DFT results

Pbcn-phase HfO$_2$ with Mn substituting 6.25% of the cations, compensated by O vacancies at 3.12% of O sites (zero pressure, one Hf$_{30}$Mn$_2$O$_{62}$ SQS) was studied in r2SCAN+rVV10, where its mean Bader charge of Mn equals 1.50 e, its mean Bader charge of Hf equals 2.73 e and its mean Bader charge of O equals -1.37 e.